DFT results

| Formula | Symmetry | System | measured | Method | Result |
|---|---|---|---|---|---|
| ordered Cd0.8Zn0.2S0.8Se0.2 | No. 160 | +3.6% biaxial strain in the (0001) plane, other dimensions held | - | rev-vdW-DF2 | strain energy 24.26 meV per atom; average in-plane stress (tensile positive) 3.932 GPa |
| Ba3 S1 Te2 | No. 164 | - | - | optB88-vdW | volume per atom 39.8 A^3/atom |
| CsCu2F3 | Immm | - | - | r2SCAN | directional harmonic mean hole mass ⟨1/m_h*⟩⁻¹ 3.123 mₑ |
| Ge1 Ta1 Ti2 | No. 225 | on the lattice of Ti2TaSn | - | r2SCAN | electronic DOS in a window of about ±0.2 eV centered on the Fermi energy 0.769 states/eV per atom; average Fermi velocity 3.243 10⁵ m/s; free-carrier plasma energy averaged over all directions 3.629 eV; direction-averaged ρλ 12.65 10⁻¹⁶ Ω m² |
| PtS2Cl6 | P-1 | at 8 GPa | - | HSE06+D3(BJ) | lowest q = 0 optical phonon frequency ν_opt (minus sign if imaginary) 79.16 cm^-1 |
| Ga1 In1 O7 Zn4 | No. 194 | +3% uniaxial strain along [1-100], other dimensions held | Ga1 In1 O7 Zn4 (amorphous): optical gap 2.85 eV (298 K, nominal target composition, film Zn content differs, Tauc plot) | HSE06 | calculated bandgap energy 2.66 eV |
| Al3 Cu1 Nb1 Ta1 | No. 160 | - | - | r2SCAN | lowest q = 0 optical phonon frequency ν_opt (minus sign if imaginary) 127.6 cm^-1 |
| Fe1 Zn1 | No. 221 | - | - | r2SCAN | density ρ 7.889 g cm⁻³; mean nearest-neighbour distance 2.550 Å; lattice constant a 2.944 Å; mean bond length between the Zn site and its 8 nearest neighbours 2.550 Å |